With DFT (r2SCAN), we obtain for Ca3MgGa3 (space group Cmcm) a ħω_p (intraband, unscreened) of 3.29 eV, a smallest principal Drude plasma energy ħω_p of 2.35 eV, a lowest plasmon energy ħω_pl of 11.75 eV, a negative of the ratio of the real to the imaginary part of the permittivity at 633 nm of 0.70, a solar absorptance αs (opaque) of 35 % and a luminous transmittance of a 10 nm thick film of 37 %.